Computed values

According to r2SCAN+rVV10 on rescaled rev-vdW-DF2 geometries, the Ti5Si3(0001) slab with one I atom substituted at the Si site 2.6 Å below its Si/Ti-terminated surface (remark: the same calculation in rev-vdW-DF2 missed its lab check on pure metals; the slab may have a lower magnetic state) has a substitution energy (I taken from gaseous HI minus ½ H2, Si returned to solid Si) of 2.48 eV.